formula	space group	theory	transmittance of daylight through a film 200 nm thick [%]	plasmonic quality −ε1/ε2 at 555 nm	reflectance at 555 nm [%]	contrast of the reflectance between polarisations at 555 nm [points]
ClHfK2Te2	P63/mmc, hexagonal	r²SCAN+rVV10	2	0.00	24	1